First-principles data

Compound	System	Method	Remark	Net Ru growth per cycle (100 °C) [atoms/nm²]	Net Ru growth per cycle (200 °C) [atoms/nm²]
Ru(DMPD)2/O3 thermal ALD process for Ru on Ru(0001)	doses: 10 Pa for 2 s then 100 Pa for 10 s, with 5 s purges, dmpd: 2,4-dimethylpentadienyl	a mean-field microkinetic model on r²SCAN+rVV10//rev-vdW-DF2 (worse than guessing on published processes)	this model missed its lab check; the model has no sink for the precursor's carbon, so any that stays limits growth; no growth of Ru, with solid RuO2 favoured; that may be false, as this functional puts deposition too far uphill	0.00	0.00